Calculations on Te on Si's site next to a vacancy of Si in diamond cubic Si in Fd-3m (charge +1, spin 1/2, about Cs symmetry, nucleus: Si with 4 Si at 2.36 Å, 3.81 Å from the atom with the most spin) with DFT-HSE06 yield an integrated spin magnetization in the atom's Voronoi volume of 0.036 electrons, a Ns↑ − Ns↓ in the atom's PAW sphere of 0.003 electrons, a p-projected spin magnetization within the atom's PAW sphere of 0.014 electrons and a d-orbital spin population in the atom's PAW sphere of 0.001 electrons.